DFT results

DFT-PBEsol predicts that Ag$_{2}$CoCu in P2/m ((010) biaxial strain, ε$_{∥}$ = +1.6%, ε$_{⊥}$ = 0) has an electronic DOS in a window of about ±0.2 eV centered on the Fermi energy of 0.935 states/eV per atom, an average Fermi velocity of 2.951 10⁵ m/s, a spin polarization ratio near the Fermi energy of -68.28 %, a largest on-site spin moment of 1.732 μB and an E$_{strained}$ − E$_{unstrained}$ of 6.005 meV/atom.